First-principles data

Formula & Symmetry & Case & Method & Remark & Result \\
\hline
orthorhombic W$_{2}$GeSiO$_{8}$ & #44 & - & PBE & - & mean atomic volume 10 A^3/atom \\
Ge9Si & I-4m2 & - & GFN1-xTB (tight binding) & - & mean atomic volume 24 A^3/atom \\
Na2H4NiSe2O10 & P-1 & +1% biaxial strain in the (100) plane & r2SCAN0 & - & highest spin magnetic moment among all atomic sites 1.797 Bohr magnetons \\
tetragonal MgHgI$_{4}$ (magnesium mercury iodide) & #115 & +1.5% biaxial strain parallel to (001) & PBE+D3(BJ) & - & cell parameter a 4.420 Å; unit cell dimension c 12.35 Å; ρ$_{calc}$ 5.040 g/cm³; ⟨d$_{NN}$⟩ 2.795 Å; minimum first-shell coordination distance d$_{min}$ of I 2.752 Å; longest I bond length in the first coordination shell 2.838 Å \\
Mn2FeNbO6 & R3 & - & PBEsol & not the ground state & net magnetic moment μ 1.1 μB/atom \\
hexagonal Gd-Au-In compound GdAuIn & #189 & sheared by +4.5% between the [11$\bar{2}$0] and [0001] axes & r2SCAN & doubtful & density of states within about 0.2 eV of the Fermi energy 0.371 states/eV per atom; spin polarisation near the Fermi level -11.75 % \\
orthorhombic SrZrO$_{3}$ (strontium zirconate) & #62 & [010] axis strained by -3%, remaining dimensions unchanged & PBEsol & - & energy relative to the unstrained structure 11.79 meV atom⁻¹; uniaxial stress (tension positive) -9.333 GPa \\
rhombohedral LiKO$_{8}$I$_{2}$ & #166 & 5 GPa & PBE & - & mean atomic volume 15 A^3/atom \\
triclinic Se$_{3}$As$_{2}$S$_{11}$ & #2 & - & PBE+D3(BJ) & - & longest As bond length in the first coordination shell 2.258 Å \\
ZnMn2O4 & I41/amd & +2.4% uniaxial strain along [001], other dimensions held & PBEsol & not the ground state & ⟨d$_{NN}$⟩ 1.929 Å; minimum first-shell coordination distance d$_{min}$ of O 1.920 Å; longest O bond length in the first coordination shell 1.987 Å \\
rhombohedral Ba$_{2}$STe & #166 & - & WC & - & calculated E$_{gap}$ 1.5 eV \\
tetragonal Pb$_{2}$SnTiO$_{6}$ (lead tin titanium oxide) & #123 & - & PBEsol & - & cell parameter a 4.009 Å; unit cell dimension c 7.962 Å; ρ$_{calc}$ 8.787 g/cm³; ⟨d$_{NN}$⟩ 2.130 Å \\
trigonal HfZr$_{3}$Se$_{8}$ (hafnium zirconium selenide) & #164 & +1.5% biaxial strain parallel to (0001) & GFN1-xTB (tight binding) & doubtful: it relaxed to a cell whose proportions differ from the given one's by over 8% & energy relative to the unstrained structure 3.282 meV atom⁻¹; ⟨σ$_{∥}$⟩ (tension positive) 1.369 GPa \\
tetragonal ThSbTe & #129 & +0.5% biaxial strain parallel to (001) & r2SCAN & - & (001) out-of-plane strain -0.413 % \\
HfSnS$_{4}$ (hafnium tin sulfide) & - & two-dimensional structure & r2SCAN & - & E$_{vac}$ − E$_{CBM}$ 6.3 eV \\
rhombohedral ScAlN$_{2}$ (scandium aluminum nitride) & #166 & - & PBE & without LO-TO splitting & highest-frequency Γ mode without LO–TO splitting 668 cm-1 \\